Ti₂Au₄Cd₃ (No. 164) by LDA (remark: doubtful: it includes the strain energy of another functional's geometry) -> formation energy per atom -0.3 eV atom⁻¹
AgGaS₂ (silver gallium sulfide) (No. 156) by GW (G0W0@HSE06) -> computed minimum direct band gap 2.354 eV [measured: AgGaS2 (I-42d): band gap 2.75 eV (298 K)]